{"formula": "ordered In0.5Ga0.5P", "sg": "P3m1, trigonal", "case": "pressure: 1.5 GPa", "xc": "GW (G0W0@PBE)", "theoretical smallest valence-to-conduction band gap at the same k-point [eV]": 1.377, "experiment": "In0.5Ga0.5P (alloy, F-43m) at ambient pressure: band gap 1.92 eV (298 K, totally disordered alloy, near 1:1 Ga:In)"}
{"formula": "LiCdSb", "sg": "P63mc", "xc": "GGA-PBEsol", "atomic volume [Å³ per atom]": 24}
{"formula": "VSnS2Se2", "sg": "P-3m1, trigonal", "xc": "r2SCAN+rVV10", "near-Fermi-level density of states (DOS, window half-width ≈ 0.2 eV) [states/eV per atom]": 0.279, "spin polarization around the Fermi energy [%]": 84.89, "highest spin magnetic moment among all atomic sites [μ_B]": 1.373}
{"formula": "Ba2AgSb", "sg": "R3m", "xc": "PET-MAD-S 1.6+D3(BJ) (machine-learned potential)", "polycrystalline shear modulus in the Voigt-Reuss-Hill approximation [GPa]": 10.83, "aggregate Young's modulus Y (VRH) [GPa]": 28.53, "elastic constant C11 [GPa]": 41.70, "elastic constant C12 [GPa]": 22.17, "elastic constant C13 [GPa]": 16.65, "elastic constant C33 [GPa]": 40.32}
{"formula": "Cd3Hg2Zn2Te7", "sg": "R3m", "xc": "GGA-PBEsol", "remark": "without LO-TO splitting", "top zone-centre optical mode [cm-1]": 184}
{"formula": "BaPtAs2O8", "sg": "C2/m", "xc": "QSGW", "theoretical bandgap [eV]": 4.8}
{"formula": "Ba2SrMn2O8", "sg": "R-3m, rhombohedral", "xc": "LDA+U", "highest spin magnetic moment among all atomic sites [μ_B]": 1.752}
{"formula": "LuZnPO", "sg": "R-3m, rhombohedral", "case": "uniaxial [1-100] strain of -0.8%", "xc": "GGA-PBEsol", "atomic volume [Å³ per atom]": 15}